First-principles data

r2SCAN meta-GGA predicts that tetragonal Nb8Ru (I4/mmm) (uniaxial [100] strain of -1%) has a volume per atom of 17.3 Å3/atom.